First-principles data

r2SCAN+rVV10 predicts that W3MoS3Se5 (P3m1) (at 4.5 GPa) has a computed direct gap E_g,dir of 1.135 eV.